DFT results

formula; symmetry; method; remark; result
C10H8I2N2Pt; C2/c, monoclinic; TASK; doubtful; average electron effective mass 5.60 mₑ
Pb2CPNIBr; Pm, monoclinic; DD-r²SCANH; -; calculated electronic band gap 2.76 eV